Computed values

compound  functional  Mn-C bond length to the leaving ligand in the reactant [Å]  Σ(Wiberg-Mayer bond orders) to the leaving ligand  relaxed bond force constant k_relaxed for the bond that dissociates [N/m]  net Bader charge on the leaving group in the reactant [e]  electronic dissociation energy to frozen fragments [kJ mol⁻¹]
the gas-phase reaction MnCp(CO)2(PMe3) → MnCp(CO)(PMe3) + CO  PBE0-D3(BJ)  1.755  1.11  362  -0.34  249
gas-phase reaction Mn(MeCp)(CO)3 → Mn(MeCp)(CO)2 + CO  PBE0-D3(BJ)  1.777  1.00  333  -0.24  252
the gas-phase reaction MnCl(CO)5 → MnCl(CO)4 + CO  PBE0-D3(BJ)  1.858  0.70  222  -0.08  162
the gas-phase reaction MnCp(CO)2(PH3) → MnCp(CO)(PH3) + CO  PBE0-D3(BJ)  1.764  1.08  350  -0.31  245
gas-phase reaction Mn(CF3)(CO)5 → Mn(CF3)(CO)4 + CO  PBE0-D3(BJ)  1.847  0.72  244  -0.09  189